Relaxed structures from a DFT study of interstitial H near the interface of orthorhombic Hf0.5Zr0.5O2(100) on amorphous Al2O3

They can include metastable forms and reference structures, such as a clean host or a free molecule. Learned potentials proposed many of the starting structures, and made any amorphous part.

A periodic cell (Al54HHf25O181Zr25, net moment 1 μB), relaxed in HSE06:
286
Lattice="11.3069 0 0 0.0483 11.343 0 0 0 24.4208" pbc="T T T"
O 7.104 3.958 0.047
O 6.194 1.595 0.096
O 3.604 8.167 0.123
O 7.54 8.657 0.104
O 4.472 10.774 0.099
O 1.369 3.388 0.165
O 4.694 4.488 0.231
O 8.625 6.093 0.173
O 10.07 10.06 0.396
O 8.976 2.177 0.499
O 11.131 6.45 0.513
O 1.803 10.983 0.517
Zr 6.4 11.113 0.954
Zr 1.902 1.637 1.131
Zr 8.861 4.237 1.149
Zr 4.138 6.377 1.057
Zr 11.096 8.301 1.233
Hf 1.069 5.058 1.417
Hf 5.529 3.04 1.465
Hf 7.55 7.201 1.504
Hf 3.239 9.727 1.464
Hf 9.862 0.609 1.552
O 3.768 1.826 1.802
O 8.146 10.955 1.964
O 10.64 4.051 2.082
O 1.529 8.61 2.078
O 5.919 6.179 2.238
O 9.443 7.917 2.421
O 0.408 1.139 2.488
O 2.788 5.643 2.521
O 5.079 10.215 2.467
O 7.297 3.41 2.56
O 6.043 1.218 2.708
O 3.848 8.001 2.738
O 1.618 3.4 2.786
O 8.358 5.663 2.798
O 10.544 10.29 2.879
O 0.374 6.419 3.091
O 7.093 8.545 3.098
O 2.642 10.948 3.117
O 9.391 1.775 3.21
O 4.873 3.951 3.214
Zr 4.338 0.631 3.727
Zr 8.785 9.65 3.707
Zr 11.14 2.888 3.778
Zr 2.105 7.427 3.788
Zr 6.584 5.126 3.862
Hf 7.555 1.839 4.077
Hf 3.067 4.082 4.114
Hf 9.879 6.364 4.074
Hf 5.324 8.646 4.088
Hf 0.797 10.892 4.102
O 3.188 2.023 4.631
O 7.731 11.116 4.633
O 10.017 4.338 4.669
O 5.453 6.616 4.707
O 0.955 8.861 4.656
O 0.151 1.28 5.123
O 2.414 5.825 5.122
O 9.218 8.099 5.087
O 4.692 10.388 5.117
O 6.938 3.532 5.181
O 5.81 1.293 5.377
O 1.317 3.544 5.41
O 8.098 5.826 5.38
O 3.56 8.12 5.385
O 10.384 10.365 5.449
O 8.847 2.03 5.823
O 4.35 4.3 5.837
O 11.133 6.575 5.806
O 6.633 8.861 5.796
O 2.098 11.093 5.829
Zr 1.951 1.783 6.406
Zr 8.747 4.08 6.411
Zr 4.227 6.361 6.408
Zr 11.008 8.627 6.405
Zr 6.509 10.897 6.391
Hf 9.977 0.613 6.725
Hf 5.492 2.872 6.745
Hf 0.961 5.142 6.723
Hf 7.763 7.419 6.712
Hf 3.257 9.695 6.743
O 3.779 1.723 7.307
O 10.578 3.991 7.307
O 6.077 6.268 7.257
O 1.531 8.597 7.306
O 8.31 10.831 7.319
O 0.454 1.112 7.728
O 2.729 5.668 7.705
O 7.26 3.413 7.753
O 9.523 7.952 7.76
O 5.048 10.205 7.794
O 6.139 1.153 8.043
O 8.448 5.672 7.986
O 3.896 7.956 8.005
O 10.64 10.203 8.041
O 1.609 3.39 8.056
O 0.383 6.299 8.447
O 7.17 8.521 8.449
O 9.407 1.774 8.48
O 4.903 3.986 8.486
O 2.692 10.815 8.497
Zr 4.39 0.577 9.05
Zr 11.111 2.86 9.048
Zr 6.629 5.156 9.009
Zr 2.123 7.38 9.008
Zr 8.845 9.709 9.083
Hf 0.828 10.808 9.298
Hf 7.611 1.844 9.418
Hf 3.104 3.997 9.367
Hf 9.887 6.388 9.351
Hf 5.389 8.571 9.405
O 5.384 6.533 9.829
O 3.208 1.965 9.948
O 0.945 8.808 9.926
O 10.082 4.366 9.997
O 7.725 11.168 9.985
O 2.459 5.728 10.236
O 0.208 1.188 10.292
O 7.042 3.588 10.333
O 9.307 8.114 10.414
O 8.072 5.885 10.542
O 4.75 10.329 10.509
O 10.312 10.431 10.637
O 5.746 1.344 10.723
O 1.314 3.475 10.72
O 3.533 8.057 10.663
O 6.791 8.896 11.005
O 8.899 2.02 11.162
O 4.37 4.231 11.228
O 11.128 6.612 11.173
O 2.118 10.922 11.194
Zr 1.871 1.553 11.529
Zr 8.625 4.156 11.647
Zr 4.104 6.273 11.635
Zr 11.062 8.753 11.65
Zr 6.516 10.855 11.705
Hf 0.798 5.052 11.886
Hf 7.878 7.415 11.96
Hf 3.389 9.532 12.116
Hf 10.003 0.605 12.182
Hf 5.317 2.722 12.229
O 5.904 6.842 12.336
O 10.449 4.125 12.652
O 2.353 5.924 12.726
O 8.436 10.678 12.727
O 3.405 1.974 12.766
O 1.503 8.534 12.79
O 0.379 1.641 12.924
O 7.094 3.374 12.953
O 8.31 5.702 13.089
O 9.673 8.082 13.123
O 11.122 10.352 13.11
O 6.098 0.9 13.218
O 5.204 9.779 13.18
O 3.812 7.698 13.422
O 7.388 8.246 13.84
O 9.422 1.973 13.903
Al 10.961 2.982 13.938
O 1.361 3.872 13.906
Al 5.621 7.805 13.881
O 2.869 10.433 13.905
Al 2.108 7.158 14.044
O 4.404 3.797 14.138
Al 8.663 9.504 14.101
Al 2.881 2.902 14.19
Al 1.197 9.906 14.197
Al 7.91 2.723 14.354
O 0.314 6.373 14.457
Al 7.675 5.741 14.732
Al 10.181 7.353 14.727
O 5.923 6.08 14.79
Al 6.401 0.323 14.85
Al 4.206 9.939 15.014
Al 4.468 5.173 15.2
O 1.59 8.42 15.289
O 7.777 10.549 15.292
O 8.082 4.139 15.402
Al 0.963 4.966 15.395
O 2.75 5.812 15.351
O 10.046 9.046 15.39
O 6.986 1.816 15.49
O 5.251 8.511 15.485
O 2.336 2.097 15.551
O 10.802 3.876 15.575
O 0.776 10.967 15.642
O 8.935 6.575 15.72
O 5.061 11.309 15.808
Al 1.663 0.893 16.508
O 3.243 9.923 16.542
Al 9.365 4.003 16.634
Al 11.005 9.963 16.587
O 4.432 4.894 16.953
Al 6.108 8.123 16.977
Al 2.201 8.633 16.953
Al 8.184 10.305 17.007
Al 7.325 2.011 17.182
O 9.079 2.342 17.245
O 1.152 5.23 17.219
O 7.862 8.58 17.226
O 6.643 6.446 17.427
O 9.807 10.914 17.439
Al 2.906 5.655 17.481
Al 4.342 10.994 17.495
Al 8.558 6.854 17.646
O 0.477 1.382 17.748
O 7.298 0.338 17.764
O 3.077 7.374 17.776
O 0.703 9.162 17.81
O 2.789 0.629 17.854
O 6.439 3.234 17.898
Al 5.92 4.861 17.917
O 5.375 9.405 17.927
O 8.984 5.071 17.982
Al 10.114 1.223 18.162
O 10.316 7.146 18.262
Al 0.198 5.842 18.597
O 5.05 0.272 19.008
H 8.1 9.596 18.988
Al 1.641 1.071 19.177
O 3.087 5.332 19.302
Al 0.036 8.329 19.309
Al 6.892 0.078 19.478
O 1.199 6.987 19.489
Al 4.977 9.215 19.607
O 10.153 2.084 19.75
O 5.84 4.941 19.682
O 7.97 6.801 19.729
O 1.649 2.824 19.754
O 10.831 4.712 19.769
Al 3.041 7.233 19.763
O 3.201 9.19 19.83
O 4.975 7.476 19.873
Al 9.022 5.127 19.959
O 0.522 11.18 19.993
O 8.73 0.151 20.117
Al 3.024 3.868 20.248
O 9.828 8.893 20.153
O 4.425 2.826 20.325
O 8.1 3.687 20.314
Al 4.443 1.069 20.449
O 6.771 1.621 20.362
Al 0.046 3.17 20.401
Al 6.294 6.46 20.351
O 6.351 10.021 20.4
O 2.76 0.529 20.508
Al 6.25 3.374 20.468
Al 8.563 1.956 20.646
Al 10.24 10.591 20.682
Al 2.047 10.23 20.75
O 0.815 8.929 20.977
Al 8.899 7.681 21.162
O 9.311 5.975 21.571
O 3.026 7.163 21.813
O 2.482 4.281 21.938
O 4.979 0.311 21.991
O 7.735 8.704 22.04
O 0.177 2.738 22.114
O 6.409 6.257 22.087
Al 6.284 10.305 22.142
O 6.204 3.526 22.283
O 8.706 2.065 22.415
O 0.458 6.347 22.449
Al 0.262 8.105 22.417
O 2.776 10.082 22.42
O 10.288 10.548 22.431
O 5.286 8.886 22.588
Al 2.116 5.891 22.651
Al 3.583 8.54 22.814
Al 1.751 2.967 22.913
O 9.857 7.971 22.899
Al 3.612 0.134 23.117
Al 6.589 7.777 23.12
Al 10.053 5.987 23.298
O 2.696 1.592 23.392
Al 7.256 2.501 23.385
Al 10.158 2.457 23.429
Al 6.044 4.984 23.412
Al 8.833 9.567 23.416
O 7.406 10.854 23.418
O 10.03 4.213 23.785
O 0.801 8.925 23.843
Al 0.231 10.664 23.834
O 11.122 1.082 24.237
O 5.916 6.68 24.343
O 2.418 5.819 24.377

A periodic cell (Al54HHf25O181Zr25, net moment 1 μB), relaxed in HSE06:
286
Lattice="11.3069 0 0 0.0483 11.343 0 0 0 24.4208" pbc="T T T"
O 6.21 1.596 0.096
O 7.115 3.964 0.054
O 3.617 8.171 0.114
O 7.532 8.676 0.103
O 4.487 10.771 0.091
O 1.392 3.393 0.178
O 4.704 4.492 0.23
O 8.633 6.103 0.175
O 10.075 10.075 0.386
O 8.977 2.183 0.485
O 11.14 6.462 0.518
O 1.815 10.99 0.512
Zr 6.414 11.11 0.946
Zr 1.916 1.637 1.138
Zr 4.15 6.381 1.056
Zr 8.87 4.247 1.152
Zr 11.103 8.319 1.227
Hf 1.078 5.066 1.423
Hf 9.87 0.618 1.55
Hf 5.543 3.042 1.464
Hf 7.557 7.212 1.503
Hf 3.249 9.731 1.462
O 3.782 1.828 1.803
O 8.157 10.961 1.958
O 10.65 4.052 2.08
O 1.539 8.611 2.071
O 5.93 6.187 2.237
O 9.453 7.926 2.416
O 0.417 1.144 2.488
O 2.801 5.647 2.522
O 5.088 10.22 2.461
O 7.309 3.416 2.562
O 6.056 1.222 2.707
O 3.858 8.007 2.733
O 1.627 3.406 2.792
O 8.368 5.672 2.797
O 10.557 10.293 2.869
O 0.387 6.415 3.097
O 7.104 8.553 3.096
O 2.651 10.956 3.11
O 9.4 1.78 3.206
O 4.885 3.956 3.212
Zr 4.351 0.636 3.725
Zr 8.799 9.655 3.706
Zr 11.151 2.893 3.781
Zr 2.116 7.431 3.787
Zr 6.595 5.13 3.862
Hf 7.565 1.845 4.077
Hf 3.079 4.087 4.116
Hf 9.89 6.368 4.075
Hf 5.335 8.651 4.086
Hf 0.807 10.897 4.1
O 3.2 2.027 4.63
O 7.743 11.121 4.628
O 10.027 4.342 4.669
O 5.464 6.62 4.706
O 0.966 8.865 4.651
O 0.161 1.285 5.123
O 2.426 5.83 5.122
O 9.229 8.103 5.083
O 4.703 10.392 5.111
O 6.949 3.537 5.182
O 5.822 1.297 5.376
O 1.329 3.548 5.413
O 8.11 5.83 5.38
O 3.571 8.124 5.382
O 10.394 10.37 5.443
O 8.859 2.036 5.821
O 4.362 4.305 5.837
O 11.144 6.579 5.806
O 6.644 8.865 5.792
O 2.109 11.097 5.824
Zr 1.963 1.786 6.406
Zr 8.758 4.085 6.413
Zr 4.239 6.366 6.408
Zr 11.019 8.631 6.404
Zr 6.52 10.9 6.389
Hf 9.988 0.617 6.724
Hf 5.503 2.876 6.746
Hf 0.973 5.146 6.725
Hf 7.774 7.423 6.71
Hf 3.267 9.699 6.74
O 3.79 1.73 7.304
O 10.589 3.997 7.306
O 6.088 6.272 7.257
O 1.543 8.598 7.302
O 8.323 10.834 7.313
O 0.465 1.116 7.728
O 2.743 5.671 7.706
O 7.272 3.416 7.756
O 9.535 7.955 7.755
O 5.058 10.21 7.785
O 6.15 1.157 8.04
O 8.458 5.676 7.986
O 3.907 7.96 8.004
O 10.653 10.206 8.035
O 1.619 3.395 8.059
O 0.397 6.303 8.447
O 7.181 8.527 8.442
O 9.419 1.778 8.478
O 4.915 3.989 8.488
O 2.702 10.822 8.491
Zr 4.401 0.58 9.046
Zr 11.12 2.866 9.05
Zr 6.641 5.158 9.012
Zr 2.137 7.383 9.01
Zr 8.856 9.712 9.081
Hf 0.838 10.817 9.295
Hf 7.622 1.85 9.419
Hf 3.116 4.002 9.37
Hf 9.9 6.388 9.351
Hf 5.403 8.573 9.403
O 5.398 6.535 9.83
O 3.221 1.97 9.949
O 0.963 8.815 9.922
O 10.092 4.368 9.997
O 7.737 11.174 9.974
O 2.472 5.733 10.24
O 0.218 1.195 10.296
O 7.047 3.592 10.34
O 9.322 8.115 10.407
O 8.087 5.883 10.544
O 4.763 10.332 10.49
O 10.327 10.433 10.627
O 5.756 1.348 10.722
O 1.327 3.482 10.723
O 3.548 8.059 10.667
O 6.808 8.898 10.994
O 8.909 2.027 11.159
O 4.38 4.235 11.235
O 11.145 6.614 11.171
O 2.133 10.932 11.189
Zr 1.888 1.562 11.531
Zr 4.119 6.276 11.64
Zr 11.076 8.756 11.642
Zr 8.633 4.161 11.656
Zr 6.525 10.859 11.7
Hf 0.815 5.056 11.893
Hf 7.891 7.416 11.958
Hf 3.398 9.541 12.11
Hf 10.016 0.612 12.17
Hf 5.332 2.724 12.233
O 5.914 6.846 12.339
O 10.46 4.129 12.651
O 2.371 5.934 12.732
O 8.453 10.688 12.705
O 3.417 1.98 12.779
O 1.517 8.538 12.786
O 0.395 1.641 12.924
O 7.105 3.382 12.966
O 8.313 5.705 13.104
O 9.693 8.083 13.111
O 5.207 9.807 13.14
O 11.131 10.357 13.102
O 6.113 0.91 13.213
O 3.828 7.712 13.448
O 7.406 8.264 13.807
O 9.435 1.975 13.895
Al 10.975 2.98 13.934
O 1.372 3.883 13.891
Al 5.646 7.811 13.885
O 2.877 10.438 13.904
Al 2.117 7.166 14.045
Al 8.678 9.514 14.076
Al 2.887 2.909 14.202
O 4.412 3.803 14.156
Al 1.204 9.92 14.189
Al 7.931 2.73 14.361
O 0.325 6.37 14.457
Al 10.195 7.362 14.718
Al 6.401 0.332 14.846
Al 7.693 5.738 14.764
O 5.934 6.095 14.802
Al 4.227 9.956 15.005
Al 4.479 5.182 15.216
O 1.57 8.429 15.281
O 7.777 10.549 15.261
O 8.118 4.134 15.428
Al 0.967 4.957 15.395
O 2.756 5.81 15.373
O 10.041 9.058 15.377
O 7.008 1.814 15.491
O 5.35 8.601 15.451
O 2.298 2.137 15.569
O 10.822 3.849 15.576
O 0.78 10.973 15.639
O 8.952 6.602 15.715
O 4.995 0.011 15.794
Al 1.622 0.921 16.518
O 3.273 9.896 16.537
Al 10.995 9.974 16.578
Al 9.403 3.953 16.666
Al 2.169 8.667 16.934
O 4.44 4.876 16.972
Al 6.091 8.094 17.002
Al 8.178 10.275 16.961
Al 7.338 1.982 17.185
O 1.144 5.213 17.228
O 9.085 2.304 17.299
H 4.447 7.375 17.333
O 7.843 8.595 17.32
O 6.758 6.374 17.395
O 9.784 10.877 17.436
Al 2.893 5.609 17.493
Al 4.346 11.009 17.489
Al 8.585 6.863 17.635
O 7.286 0.29 17.742
O 2.767 0.619 17.842
O 0.433 1.353 17.776
O 3.008 7.364 17.771
O 0.702 9.189 17.809
O 6.458 3.209 17.908
Al 5.955 4.843 17.908
O 5.395 9.467 17.932
O 9.107 5.072 17.99
Al 10.071 1.151 18.268
O 10.329 7.183 18.25
Al 0.171 5.849 18.587
O 5.047 0.337 19
Al 1.625 1.073 19.174
O 3.095 5.345 19.314
Al 0.036 8.342 19.305
Al 6.865 0.121 19.45
O 1.201 6.996 19.475
Al 5.006 9.213 19.602
O 1.674 2.835 19.749
O 5.844 4.935 19.674
O 7.987 6.786 19.738
O 10.195 2.134 19.793
O 10.868 4.755 19.826
Al 3.032 7.234 19.819
O 3.223 9.186 19.84
O 4.991 7.473 19.861
O 8.801 0.197 19.961
Al 9.051 5.141 19.979
O 0.519 11.174 19.99
O 9.829 8.9 20.156
O 4.44 2.833 20.35
O 8.111 3.711 20.314
Al 3.044 3.877 20.257
Al 6.308 6.449 20.345
O 6.816 1.629 20.374
Al 0.088 3.208 20.427
O 6.403 10.039 20.362
O 2.748 0.533 20.503
Al 4.42 1.079 20.452
Al 6.269 3.377 20.477
Al 8.598 1.991 20.637
Al 2.054 10.23 20.747
Al 10.239 10.591 20.665
O 0.83 8.928 20.974
Al 8.9 7.691 21.155
O 9.315 5.992 21.592
O 3.032 7.166 21.809
O 2.499 4.295 21.945
O 4.983 0.302 21.971
O 7.735 8.71 22.036
O 0.213 2.757 22.134
O 6.404 6.258 22.084
Al 6.303 10.306 22.114
O 6.233 3.525 22.29
O 8.735 2.067 22.406
Al 0.26 8.118 22.414
O 2.781 10.091 22.417
O 10.277 10.567 22.415
O 0.464 6.362 22.454
O 5.291 8.891 22.556
Al 2.118 5.9 22.659
Al 3.591 8.552 22.81
Al 1.784 2.979 22.929
O 9.86 7.99 22.91
Al 3.627 0.135 23.116
Al 6.589 7.782 23.114
Al 10.06 6.001 23.308
O 2.725 1.6 23.395
Al 7.292 2.5 23.398
Al 10.181 2.47 23.426
Al 6.057 4.983 23.412
Al 8.835 9.577 23.411
O 7.415 10.864 23.395
O 10.042 4.224 23.79
O 0.806 8.943 23.834
Al 0.234 10.679 23.823
O 11.135 1.093 24.237
O 5.927 6.686 24.341
O 2.426 5.827 24.38

A periodic cell (Al54HHf25O181Zr25, charge -1), relaxed in HSE06:
286
Lattice="11.3069 0 0 0.0483 11.343 0 0 0 24.4208" pbc="T T T"
O 6.206 1.559 0.141
O 7.066 3.949 0.121
O 3.614 8.179 0.096
O 4.449 10.772 0.073
O 1.343 3.414 0.161
O 8.543 6.116 0.234
O 7.385 8.788 0.211
O 4.663 4.495 0.262
O 10.068 10.19 0.411
O 8.925 2.205 0.471
O 1.795 11.039 0.528
O 11.087 6.365 0.599
Zr 6.405 11.031 0.933
Zr 4.111 6.392 1.049
Zr 1.888 1.674 1.133
Zr 11.009 8.3 1.081
Zr 8.84 4.272 1.171
Hf 1.069 5.051 1.446
Hf 3.188 9.72 1.436
Hf 5.528 3.013 1.488
Hf 7.485 7.236 1.542
Hf 9.847 0.653 1.557
O 3.752 1.821 1.807
O 1.465 8.556 2.007
O 8.133 10.992 1.981
O 10.627 3.994 2.063
O 5.88 6.2 2.28
O 9.451 7.946 2.42
O 5.048 10.199 2.45
O 0.401 1.16 2.488
O 2.801 5.635 2.529
O 7.293 3.413 2.593
O 6.02 1.217 2.739
O 3.808 8.008 2.727
O 1.619 3.395 2.79
O 8.336 5.687 2.82
O 10.518 10.349 2.89
O 7.083 8.566 3.135
O 2.62 10.917 3.118
O 9.376 1.792 3.229
O 4.871 3.939 3.233
O 0.384 6.312 3.168
Zr 4.319 0.62 3.719
Zr 8.796 9.666 3.714
Zr 11.129 2.895 3.784
Zr 2.062 7.426 3.761
Zr 6.57 5.124 3.878
Hf 7.537 1.838 4.087
Hf 3.063 4.089 4.12
Hf 9.87 6.373 4.082
Hf 5.292 8.645 4.083
Hf 0.78 10.898 4.093
O 3.174 2.017 4.625
O 0.924 8.857 4.636
O 7.728 11.119 4.647
O 9.994 4.34 4.668
O 5.441 6.62 4.724
O 0.141 1.283 5.124
O 2.411 5.834 5.132
O 9.205 8.105 5.096
O 4.683 10.387 5.112
O 6.927 3.533 5.204
O 5.8 1.289 5.388
O 1.312 3.548 5.405
O 8.086 5.828 5.387
O 3.541 8.125 5.377
O 10.372 10.364 5.449
O 8.836 2.032 5.834
O 4.34 4.297 5.845
O 11.113 6.575 5.826
O 6.606 8.858 5.807
O 2.087 11.088 5.828
Zr 1.951 1.782 6.399
Zr 8.744 4.084 6.414
Zr 4.217 6.368 6.405
Zr 11.001 8.628 6.405
Zr 6.508 10.892 6.389
Hf 9.973 0.615 6.721
Hf 5.492 2.87 6.749
Hf 0.96 5.145 6.718
Hf 7.751 7.423 6.71
Hf 3.252 9.695 6.735
O 3.78 1.715 7.295
O 10.582 3.985 7.295
O 6.071 6.264 7.263
O 1.529 8.592 7.298
O 8.311 10.823 7.316
O 0.455 1.108 7.72
O 2.732 5.659 7.714
O 7.266 3.408 7.773
O 9.521 7.952 7.762
O 5.046 10.2 7.79
O 6.143 1.147 8.04
O 1.612 3.386 8.04
O 8.447 5.673 7.977
O 3.892 7.953 8
O 10.645 10.198 8.03
O 0.389 6.297 8.446
O 7.172 8.52 8.449
O 9.412 1.762 8.475
O 4.908 3.983 8.486
O 2.695 10.812 8.489
Zr 4.399 0.568 9.041
Zr 11.115 2.853 9.038
Zr 6.632 5.156 9.008
Zr 2.127 7.38 9.009
Zr 8.851 9.706 9.077
Hf 3.102 4.008 9.35
Hf 9.888 6.388 9.343
Hf 0.832 10.805 9.287
Hf 7.615 1.844 9.419
Hf 5.39 8.575 9.403
O 5.385 6.534 9.829
O 3.226 1.973 9.917
O 0.959 8.805 9.921
O 10.069 4.36 9.959
O 7.736 11.164 9.976
O 2.453 5.729 10.239
O 0.225 1.184 10.28
O 7.012 3.581 10.358
O 9.312 8.112 10.412
O 8.073 5.882 10.521
O 4.761 10.33 10.498
O 10.332 10.416 10.614
O 5.759 1.33 10.713
O 1.324 3.472 10.69
O 3.546 8.062 10.668
O 6.782 8.887 10.996
O 8.912 2.021 11.134
O 4.367 4.241 11.223
O 11.133 6.603 11.166
O 2.142 10.925 11.178
Zr 1.916 1.555 11.502
Zr 8.651 4.163 11.628
Zr 4.128 6.283 11.633
Zr 11.079 8.741 11.649
Zr 6.529 10.852 11.708
Hf 0.853 5.059 11.868
Hf 7.894 7.422 11.954
Hf 10.023 0.588 12.144
Hf 3.406 9.547 12.126
Hf 5.376 2.746 12.186
O 5.921 6.818 12.35
O 10.488 4.101 12.597
O 3.475 1.951 12.724
O 2.38 5.982 12.704
O 8.465 10.664 12.686
O 1.524 8.538 12.792
O 0.429 1.584 12.886
O 7.135 3.394 12.947
O 8.336 5.705 13.052
O 9.699 8.077 13.121
O 11.136 10.345 13.088
O 6.187 0.934 13.208
O 5.205 9.857 13.178
O 3.853 7.734 13.46
O 9.461 1.931 13.835
Al 11.034 2.93 13.835
O 1.453 3.862 13.763
O 7.387 8.298 13.776
Al 5.666 7.747 13.922
O 2.879 10.432 13.912
Al 2.943 2.886 14.14
O 4.462 3.781 14.136
Al 2.135 7.168 14.057
Al 8.699 9.507 14.076
Al 1.204 9.915 14.198
Al 7.953 2.676 14.309
O 0.335 6.338 14.45
Al 7.728 5.689 14.708
Al 10.227 7.368 14.743
Al 6.427 0.333 14.843
O 5.972 6.038 14.795
Al 4.257 9.927 14.995
Al 4.501 5.147 15.222
O 8.244 4.101 15.324
Al 1.044 4.917 15.345
O 2.789 5.79 15.299
O 1.566 8.424 15.298
O 7.82 10.569 15.26
O 10.98 3.705 15.449
O 10.077 9.08 15.366
O 7.02 1.824 15.488
O 2.358 2.114 15.505
O 5.345 8.517 15.502
O 8.876 6.674 15.631
O 0.785 10.98 15.633
O 5.098 11.305 15.806
Al 1.671 0.919 16.477
Al 9.576 3.851 16.48
O 3.294 9.895 16.512
Al 11.049 9.939 16.603
O 4.452 4.92 16.987
Al 6.199 8.152 17.02
Al 2.212 8.652 16.958
Al 8.243 10.321 16.963
Al 7.384 2.019 17.175
O 9.146 2.278 17.19
O 1.178 5.161 17.168
O 7.898 8.654 17.328
O 6.731 6.454 17.43
Al 2.88 5.625 17.522
O 9.85 10.891 17.461
Al 4.354 10.983 17.493
O 9.683 5.115 17.602
Al 8.728 6.835 17.574
O 0.499 1.417 17.73
O 7.347 0.325 17.768
O 2.794 0.624 17.819
O 6.601 3.34 17.838
O 3.004 7.35 17.768
Al 5.964 4.916 17.938
O 10.444 7.389 17.911
O 0.808 9.293 17.859
O 5.363 9.387 17.974
Al 10.152 1.194 18.174
Al 11.251 5.792 18.376
O 5.071 0.371 18.961
Al 1.646 1.084 19.15
Al 11.319 8.32 19.229
O 3.06 5.324 19.317
O 8.521 6.507 19.398
O 1.058 6.909 19.42
Al 6.865 0.118 19.469
Al 4.93 9.146 19.639
O 10.145 2.101 19.731
O 5.899 4.965 19.713
Al 2.867 7.223 19.736
O 1.646 2.83 19.757
O 3.142 9.231 19.794
O 10.821 4.774 19.904
O 4.716 7.409 19.861
O 0.49 11.232 19.995
O 8.713 0.135 20.122
O 9.768 8.878 20.095
O 6.801 1.682 20.32
Al 2.996 3.89 20.279
Al 9.13 5.155 20.342
H 6.939 7.829 20.258
Al 4.425 1.108 20.423
O 4.428 2.875 20.378
Al 0.044 3.189 20.389
O 8.157 3.725 20.434
O 6.323 10.053 20.387
O 2.755 0.548 20.474
Al 6.038 6.507 20.46
Al 6.285 3.413 20.558
Al 8.582 1.949 20.656
Al 2.004 10.251 20.723
Al 10.223 10.549 20.657
Al 8.556 7.719 20.775
O 0.75 8.946 20.932
O 9.126 6.249 21.753
O 2.92 7.207 21.816
O 2.412 4.346 21.949
O 4.973 0.357 21.973
O 0.158 2.77 22.111
Al 6.259 10.347 22.13
O 6.261 6.224 22.156
O 7.855 8.684 22.158
O 8.723 2.026 22.423
O 6.242 3.498 22.357
Al 0.113 8.247 22.436
O 2.78 10.127 22.378
O 10.321 10.435 22.415
O 0.334 6.47 22.484
O 5.282 8.881 22.525
Al 1.989 5.968 22.66
Al 3.546 8.567 22.788
Al 1.731 3.003 22.911
Al 3.605 0.169 23.1
Al 6.582 7.794 23.143
O 2.689 1.631 23.378
Al 10.152 2.511 23.42
Al 9.975 6.114 23.41
O 7.402 10.887 23.385
Al 7.322 2.466 23.479
Al 6.015 4.957 23.472
O 9.928 8.042 23.498
Al 8.82 9.576 23.477
O 9.937 4.268 23.752
O 0.885 9.021 23.804
Al 0.245 10.724 23.842
O 11.114 1.14 24.223
O 2.369 5.855 24.382
O 5.929 6.709 24.4
